First-principles data

At the transition-state theory on rev-vdW-DF2//r2SCAN+rVV10 level, the reaction Ge-H* + SiCl4 → Ge-Cl* + SiHCl3 (ligand's swap with surface hydrogen) on Ge(100)-2×1 with both atoms of every dimer capped by a single H (1.28 nm² cell) (remark: not checked against measurements) shows a log10 k (s⁻¹) for barrier crossing from the adsorbed state, 300 °C of 0.7 and a log10 k (s⁻¹) for barrier crossing from the adsorbed state, 400 °C of 2.4. According to transition-state theory on r2SCAN+rVV10, the reaction O-H* + B(OiPr)3 → O-B(OiPr)2* + iPrOH (first ligand exchange) on hydroxylated α-Al2O3(0001), with 15.3 bridging OH per nm² (1.37 nm² cell) (remark: this method missed its lab check on barriers; a higher saddle may lie on the way; a lower path may exist) has a log10 k for the surface reaction of the adsorbed reactant (k in s⁻¹, 100 °C) of -4.6, a log10 k for the surface reaction of the adsorbed reactant (k in s⁻¹, 200 °C) of -0.9, a log10 k for the surface reaction of the adsorbed reactant (k in s⁻¹, 300 °C) of 1.5 and a log10 k for the surface reaction of the adsorbed reactant (k in s⁻¹, 400 °C) of 3.2. According to transition-state theory on rev-vdW-DF2//r2SCAN+rVV10, the etch step (*Si)SiF3 + Cl(g) → *Si• + SiClF3(g) (Cl• breaking the last Si-Si back bond; once the site has reacted with 2 F2) on Si(110) capped by a monolayer of F, one on each topmost Si (1.25 nm² cell) (remark: r2SCAN+rVV10 missed its lab check on barriers; a barrierless path may exist; semilocal DFT tends to lower or remove radicals' barriers) has a log10 k (k in s⁻¹) at 25 °C, starting from the adsorbed state of 10.2 and a log10 k (k in s⁻¹) at 250 °C, starting from the adsorbed state of 11.1. According to transition-state theory on rev-vdW-DF2//r2SCAN+rVV10, the reaction O-Zr(C5H5)(NMe2)2* + O3 → O-Zr(C5H5)(NMe2)(NMeCH2-OOOH)* (oxidant's insertion; following O-H* + ZrCp(NMe2)3 → O-Zr(C5H5)(NMe2)2* + HNMe2; the grafted Zr is bonded to two O of the surface) on hydroxylated monoclinic ZrO2(-111) surface with a bridging OH density of 4.5 nm⁻² (1.33 nm² cell) (remark: not checked against measurements; a barrierless path may exist; a lower path may exist; a spin crossing wasn't calculated; an electron probably moves on adsorption; one determinant describes ozone poorly; other bonds change too; the surface has already gained unpaired spins) has a log10 k (s⁻¹) for barrier crossing from the adsorbed state, 100 °C of 3.5, a log10 k (s⁻¹) for barrier crossing from the adsorbed state, 200 °C of 5.5, a log10 k (s⁻¹) for barrier crossing from the adsorbed state, 300 °C of 6.8 and a log10 k (s⁻¹) for barrier crossing from the adsorbed state, 400 °C of 7.7. According to transition-state theory on HSE06-D3(BJ)//r2SCAN+rVV10 with a ωB97M-V cluster correction, the reaction O-H* + O-BH2* → (O)2BH* + H2 (later ligand exchange; following O-H* + BH3 → O-BH2* + H2; the grafted B is bonded to one O and one OH of the surface) on SiO2 (amorphous, OH coverage 4.1 nm⁻²) (1.45 nm² cell) (remark: r2SCAN+rVV10 missed its lab check on barriers; one patch of a glass that a learned potential made) has a log₁₀(k/s⁻¹) for barrier crossing at 100 °C of -1.3, a log₁₀(k/s⁻¹) for barrier crossing at 200 °C of 1.7, a log₁₀(k/s⁻¹) for barrier crossing at 300 °C of 3.6 and a log₁₀(k/s⁻¹) for barrier crossing at 400 °C of 5.0. According to transition-state theory on ωB97M-V//r2SCAN+rVV10, the reaction B(C2H5)3(g) + H* → B(C2H5)2* + C2H6(g) (exchange with a surface group; the molecule's C atom bonds to the surface group's H atom, and the rest of the molecule stays on the surface) at a surface Ga atom on GaN (0001) face covered with adsorbed hydrogen (H on three top atoms in four, 1.05 nm² cell) (remark: not checked against measurements; a lower path may exist) has a log10 k (s⁻¹) for barrier crossing from the adsorbed state, 700 °C of 2.3, a log10 k (s⁻¹) for barrier crossing from the adsorbed state, 900 °C of 4.0 and a log10 k (s⁻¹) for barrier crossing from the adsorbed state, 1100 °C of 5.2. At the transition-state theory on r2SCAN+rVV10 level, the etch step (*N)2SiF2 + HF(g) + HF(g) → (*N)SiF3 + *NH + HF(g) (HF breaking the Si-N back bond, with a second HF as the proton's relay; once the site has reacted with 1 HF; the site also has a dative bond to *NH2) on β-Si3N4(0001) surface with 6.0 NH2 and 6.0 NH groups per nm² (1.50 nm² cell) (remark: this method missed its lab check on barriers; a barrierless path may exist; a higher saddle may lie on the way; a lower path may exist; the saddle covers only a later part of the step) shows a log10 k (k in s⁻¹) at 25 °C, starting from the adsorbed state of -7.5, a log10 k (k in s⁻¹) at 250 °C, starting from the adsorbed state of 1.1 and a log10 k (k in s⁻¹) at 600 °C, starting from the adsorbed state of 5.8. At the transition-state theory on HSE06-D3(BJ)//r2SCAN+rVV10 level, the etch step *Ga + *OH + HF(g) + NH3(g) → *Ga-F + H2O(g) + NH3(g) (HF turning OH into H2O, with NH3 as the proton's relay) on GaAs(110) with one OH on each top Ga and one H on each top As (1.35 nm² cell) (remark: not checked against measurements; a lower path may exist; the products lie above the transition state; the surface is metastable, as it has a lower form) shows a log10 k (k in s⁻¹) at 25 °C, starting from the adsorbed state of 7.3, a log10 k (k in s⁻¹) at 250 °C, starting from the adsorbed state of 9.2 and a log10 k (k in s⁻¹) at 600 °C, starting from the adsorbed state of 10.3. According to transition-state theory on r2SCAN+rVV10, the ligand transfer F* + B(CH3)3 → CH3* + BF(CH3)2, which hands CH3 to a top Ga atom (originally bonded to 5 F) on GaF3(01-12) (5-fold-coordinated site) (2.01 nm² cell) (remark: this method missed its lab check on barriers; a lower path may exist; the products lie above the transition state) has a log10 k (k in s⁻¹) at 150 °C, starting from the adsorbed state of 9.9, a log10 k (k in s⁻¹) at 250 °C, starting from the adsorbed state of 10.4 and a log10 k (k in s⁻¹) at 350 °C, starting from the adsorbed state of 10.8. At the transition-state theory on HSE06-D3(BJ)//r2SCAN+rVV10 level, the reaction O-H* + ZrCp(NMe2)3 → O-Zr(C5H5)(NMe2)2* + HNMe2 (first ligand exchange) on hydroxylated monoclinic HfO2(-111), with 2.3 terminal OH, 2.3 bridging OH and 2.3 H2O per nm² (1.31 nm² cell) (remark: r2SCAN+rVV10 missed its lab check on barriers) shows a log10 k (s⁻¹) for barrier crossing from the adsorbed state, 100 °C of 10.3, a log10 k (s⁻¹) for barrier crossing from the adsorbed state, 200 °C of 10.9, a log10 k (s⁻¹) for barrier crossing from the adsorbed state, 300 °C of 11.3 and a log10 k (s⁻¹) for barrier crossing from the adsorbed state, 400 °C of 11.6. At the transition-state theory on r2SCAN+rVV10 level, the reaction N2H4 → NHNH2* + H* (dissociative adsorption) on bare TiN(100) (1.16 nm² cell) (remark: this method missed its lab check on barriers; its electronic state is in doubt) shows a log10 k (s⁻¹) for barrier crossing from the adsorbed state, 100 °C of 5.1, a log10 k (s⁻¹) for barrier crossing from the adsorbed state, 200 °C of 6.7, a log10 k (s⁻¹) for barrier crossing from the adsorbed state, 300 °C of 7.7 and a log10 k (s⁻¹) for barrier crossing from the adsorbed state, 400 °C of 8.4. At the transition-state theory on RPBE//r2SCAN+rVV10 level, the reaction NH2* + H* → NH3(g) (recombinative desorption) at two neighbouring top atoms (Ga-NH2 and Ga-H) on otherwise H-covered Al0.5Ga0.5N(0001) (H on three top atoms in four, 1.02 nm² cell) (remark: r2SCAN+rVV10 missed its lab check on barriers; one random arrangement of the alloy; the products lie above the transition state; the surface rearranged as it relaxed) shows a log₁₀(k_f / s⁻¹) from the initial state, T = 700 °C of 5.7, a log₁₀(k_f / s⁻¹) from the initial state, T = 900 °C of 7.1 and a log₁₀(k_f / s⁻¹) from the initial state, T = 1100 °C of 8.1. According to transition-state theory on r2SCAN+rVV10, the reaction GeH4(g) → GeH3* + H* (dissociative adsorption; GeH3 goes to the In rest atom and H to the In adatom) at an adatom and the nearest rest atom (bare In and bare In) on clean InN(0001)-(2×2) with In adatoms (1.30 nm² cell) (remark: this method missed its lab check on barriers; its electronic state is in doubt; the path was followed in a higher electronic state; the surface has already gained unpaired spins) has a log10 k (s⁻¹) for barrier crossing from the adsorbed state, 400 °C of 7.8, a log10 k (s⁻¹) for barrier crossing from the adsorbed state, 550 °C of 8.5 and a log10 k (s⁻¹) for barrier crossing from the adsorbed state, 700 °C of 9.0. According to transition-state theory on ωB97M-V//r2SCAN+rVV10, the ligand transfer F* + Zn(C2H5)2 → C2H5* + ZnF(C2H5), which hands C2H5 to a top Hf atom (originally bonded to 6 F) on HfF4(100) (1.52 nm² cell) (remark: r2SCAN+rVV10 missed its lab check on barriers; a higher saddle may lie on the way; the barrier may be largely the molecule's release from another site; the products lie above the transition state) has a log10 k (k in s⁻¹) at 150 °C, starting from the adsorbed state of 10.8, a log10 k (k in s⁻¹) at 250 °C, starting from the adsorbed state of 11.0 and a log10 k (k in s⁻¹) at 350 °C, starting from the adsorbed state of 11.2. At the transition-state theory on HSE06-D3(BJ)//r2SCAN+rVV10 level, the reaction Ge2H6(g) → Ge2H5* + H* (dissociative adsorption) at neighbouring atoms of two dimers in one row (bare Ge and bare Ge) on clean Si(001)-2×1 (2.36 nm² cell) (remark: r2SCAN+rVV10 missed its lab check on barriers) shows a log10 k (s⁻¹) for barrier crossing from the adsorbed state, 400 °C of 7.9 and a log10 k (s⁻¹) for barrier crossing from the adsorbed state, 600 °C of 8.6. According to transition-state theory on HSE06-D3(BJ)//r2SCAN+rVV10, the etch step (*Si)3CH + NF2(g) → (*Si)3C• + NHF2(g) (NF2• taking H) on 4H-SiC(000-1):H (1 H per top C) (0.98 nm² cell) (remark: this method missed its lab check on barriers; its electronic state is in doubt; on the hexagonally stacked one of this polytype's two terraces; semilocal DFT tends to lower or remove radicals' barriers; the products lie above the transition state) has a log₁₀ of the surface reaction rate constant k (s⁻¹) from the adsorbed state at 25 °C of -2.1. At the transition-state theory on r2SCAN+rVV10 level, the reaction AsH2C(CH3)3(g) + CH3* → AsHC(CH3)3* + CH4(g) (exchange with a surface group; the molecule's H atom bonds to the surface group's C atom, and the rest of the molecule stays on the surface) at a surface In atom on otherwise adsorbate-free InAs(110) surface (a neighbouring As bears H, 1.57 nm² cell) (remark: not checked against measurements) shows a log10 k (s⁻¹) for barrier crossing from the adsorbed state, 400 °C of 4.9, a log10 k (s⁻¹) for barrier crossing from the adsorbed state, 550 °C of 6.2 and a log10 k (s⁻¹) for barrier crossing from the adsorbed state, 700 °C of 7.2. At the transition-state theory on rev-vdW-DF2//r2SCAN+rVV10 level, the reaction BCl3 → BCl2* + Cl* (dissociative adsorption) on bare Ta(110) (1.23 nm² cell) (remark: r2SCAN+rVV10 missed its lab check on barriers) shows a log10 k (s⁻¹) for barrier crossing from the adsorbed state, 100 °C of 11.9 and a log10 k (s⁻¹) for barrier crossing from the adsorbed state, 200 °C of 12.1. At the transition-state theory on RPBE//r2SCAN+rVV10 level, the reaction CH3* → CH2* + H* (decomposition of an adsorbed fragment; the group's H moves to a surface P atom that is three or more bonds from its site, and its C atom bonds to a surface In atom that is two bonds from its site) at two bonded surface atoms (In-CH3 and P-H) on otherwise adsorbate-free InP(110) surface (1.47 nm² cell) (remark: r2SCAN+rVV10 missed its lab check on barriers) shows a log10 of the rate constant in s⁻¹ at 400 °C of -7.9, a log10 of the rate constant in s⁻¹ at 550 °C of -4.2 and a log10 of the rate constant in s⁻¹ at 700 °C of -1.6. According to transition-state theory on RPBE//r2SCAN+rVV10, the reaction H* + H* → H2(g) (recombinative desorption) at two bonded surface atoms (C-H and C-H) on H-covered C(110) diamond (1.07 nm² cell) (remark: r2SCAN+rVV10 missed its lab check on barriers; a spin crossing wasn't calculated; its electronic state is in doubt; the saddle may be that of another motion) has a log10 of the rate constant in s⁻¹ at 700 °C of -4.5, a log10 of the rate constant in s⁻¹ at 900 °C of -1.0 and a log10 of the rate constant in s⁻¹ at 1100 °C of 1.4. At the transition-state theory on HSE06-D3(BJ)//r2SCAN+rVV10 level, the reaction NH2* + H2S → SH* + NH3 (surface group's replacement) on amorphous Si2N2O with 1.7 NH2, 3.4 OH and 3.4 NH per nm² (1.18 nm² cell) (remark: not checked against measurements; a higher saddle may lie on the way; its edge-sharing tetrahedra may be unusually reactive; one patch of a glass that a learned potential made) shows a log10 k for the surface reaction of the adsorbed reactant (k in s⁻¹, 300 °C) of 6.0 and a log10 k for the surface reaction of the adsorbed reactant (k in s⁻¹, 400 °C) of 6.7. At the transition-state theory on r2SCAN+rVV10 level, the etch step *Ni + *Cl → NiCl(g) (the Ni is an adatom, and takes Cl from the terrace) on Ni(111) with its terrace covered by 1.2 Cl per nm² (0.83 nm² cell) (remark: not checked against measurements; a higher saddle may lie on the way; the products lie above the transition state) shows a log10 of the rate constant for crossing the barrier (in s⁻¹) at 25 °C of 9.7, a log10 of the rate constant for crossing the barrier (in s⁻¹) at 250 °C of 10.9 and a log10 of the rate constant for crossing the barrier (in s⁻¹) at 600 °C of 11.6. At the transition-state theory on RPBE//r2SCAN+rVV10 level, the reaction N-H* + N-Al(NH2)2* → (N)2Al(NH2)* + NH3 (condensation; following N-H* + AlMe3 → N-AlMe2* + CH4 and then N-AlMe2* + NH3 → N-AlMe(NH2)* + CH4 and then N-AlMe(NH2)* + NH3 → N-Al(NH2)2* + CH4; the grafted Al is bonded to one N and one NH2 of the surface) on NH2/H-terminated AlN(10-10) (one NH2 per surface Al, one H per surface N) (0.93 nm² cell) (remark: not checked against measurements; may be largely strain; the products lie above the transition state) shows a log₁₀(k/s⁻¹) for barrier crossing at 100 °C of 7.6, a log₁₀(k/s⁻¹) for barrier crossing at 200 °C of 8.7, a log₁₀(k/s⁻¹) for barrier crossing at 300 °C of 9.5 and a log₁₀(k/s⁻¹) for barrier crossing at 400 °C of 10.0. According to transition-state theory on rev-vdW-DF2//r2SCAN+rVV10, the reaction O-H* + SnBr4 → O-SnBr3* + HBr (first ligand exchange) on hydroxylated rutile SnO2(110) with 4.7 terminal and 4.7 bridging OH groups per nm² (1.29 nm² cell) (remark: r2SCAN+rVV10 missed its lab check on barriers; a lower path may exist; sensitive to the slab's thickness) has a log10 k (s⁻¹) for barrier crossing from the adsorbed state, 300 °C of 3.8 and a log10 k (s⁻¹) for barrier crossing from the adsorbed state, 400 °C of 5.2. At the transition-state theory on r2SCAN+rVV10 level, the reaction O-Ti(NMe2)3* + H2O → O-Ti(NMe2)2(OH)* + HNMe2 (co-reactant's ligand exchange; following O-H* + Ti(NMe2)4 → O-Ti(NMe2)3* + HNMe2; the grafted Ti is bonded to one O and one OH of the surface) on hexagonal La2O3(0001) hydroxylated to 10.0 OH/nm² (1.20 nm² cell) (remark: this method missed its lab check on barriers; the barrier may be largely the molecule's release from another site) shows a log10 k (s⁻¹) for barrier crossing from the adsorbed state, 100 °C of 12.0. According to transition-state theory on rev-vdW-DF2//r2SCAN+rVV10, the reaction S-H* + InMe3 → S-InMe2* + CH4 (first ligand exchange) on zinc-blende ZnS(110) at full H2S coverage (one per top Zn), one third dissociatively adsorbed as SH and H (1.22 nm² cell) (remark: r2SCAN+rVV10 missed its lab check on barriers) has a log10 k (s⁻¹) for barrier crossing from the adsorbed state, 100 °C of 10.3, a log10 k (s⁻¹) for barrier crossing from the adsorbed state, 200 °C of 10.8, a log10 k (s⁻¹) for barrier crossing from the adsorbed state, 300 °C of 11.2 and a log10 k (s⁻¹) for barrier crossing from the adsorbed state, 400 °C of 11.4. According to transition-state theory on r2SCAN+rVV10, the reaction O-H* + ZrCl4 → O-ZrCl3* + HCl (first ligand exchange) on hydroxylated anatase TiO2(001), with 4.7 terminal OH per nm² (1.28 nm² cell) (remark: this method missed its lab check on barriers) has a log10 k (s⁻¹) for barrier crossing from the adsorbed state, 100 °C of 3.4, a log10 k (s⁻¹) for barrier crossing from the adsorbed state, 200 °C of 5.3, a log10 k (s⁻¹) for barrier crossing from the adsorbed state, 300 °C of 6.6 and a log10 k (s⁻¹) for barrier crossing from the adsorbed state, 400 °C of 7.5. At the transition-state theory on rev-vdW-DF2//r2SCAN+rVV10 level, the reaction Me* → CH2* + H* (ligand's decomposition on a metal; following CH4 → Me* + H) on unpassivated Pt(111) surface (1.07 nm² cell) (remark: its electronic state is in doubt) shows a log10 of the rate constant in s⁻¹ at 100 °C of 3.1, a log10 of the rate constant in s⁻¹ at 200 °C of 5.0, a log10 of the rate constant in s⁻¹ at 300 °C of 6.2 and a log10 of the rate constant in s⁻¹ at 400 °C of 7.0. At the transition-state theory on r2SCAN+rVV10 level, the etch step O2(g) → O (on 1 Mo and 1 S) + O (on 3 Mo) (O2 breaking its O-O bond) on monolayer MoS2, with one top S in 16 missing (1.40 nm² cell) (remark: not checked against measurements; a lower path may exist; a spin crossing wasn't calculated) shows a log₁₀ of the surface reaction rate constant k (s⁻¹) from the adsorbed state at 25 °C of -4.0, a log₁₀ of the surface reaction rate constant k (s⁻¹) from the adsorbed state at 250 °C of 3.5 and a log₁₀ of the surface reaction rate constant k (s⁻¹) from the adsorbed state at 600 °C of 7.5. According to transition-state theory on ωB97M-V//r2SCAN+rVV10, the reaction AsH2C(CH3)3(g) + CH3* → AsHC(CH3)3* + CH4(g) (exchange with a surface group; the molecule's H atom bonds to the surface group's C atom, and the rest of the molecule stays on the surface) at a surface Al atom on otherwise adsorbate-free AlAs(110) surface (a neighbouring As bears H, 1.36 nm² cell) (remark: not checked against measurements) has a log10 k (s⁻¹) for barrier crossing from the adsorbed state, 400 °C of 2.5, a log10 k (s⁻¹) for barrier crossing from the adsorbed state, 550 °C of 4.3 and a log10 k (s⁻¹) for barrier crossing from the adsorbed state, 700 °C of 5.6. According to transition-state theory on RPBE//r2SCAN+rVV10, the reaction Se (adatom) + Si (top layer) → Se (top layer) + Si (adatom) (an adatom's exchange into the top layer) on clean Si0.5Ge0.5(001)-(2×1) surface, pseudomorphically strained to Si (−2.0% strain) (2.36 nm² cell) (remark: not checked against measurements; one random arrangement of the alloy) has a log10 of the rate constant in s⁻¹ at 400 °C of 0.8, a log10 of the rate constant in s⁻¹ at 600 °C of 3.6, a log10 of the rate constant in s⁻¹ at 800 °C of 5.3 and a log10 of the rate constant in s⁻¹ at 1000 °C of 6.5. At the transition-state theory on r2SCAN+rVV10 level, the etch step *NbCl3 + *Cl → NbCl4(g) (the Nb is an adatom, and takes Cl from the terrace) on Nb(110) with its terrace covered by 3.3 Cl per nm² (1.23 nm² cell) (remark: not checked against measurements; a higher saddle may lie on the way; the products lie above the transition state; the saddle may be that of another motion) shows a log10 of the rate constant for crossing the barrier (in s⁻¹) at 25 °C of 4.4, a log10 of the rate constant for crossing the barrier (in s⁻¹) at 250 °C of 8.0 and a log10 of the rate constant for crossing the barrier (in s⁻¹) at 600 °C of 10.0.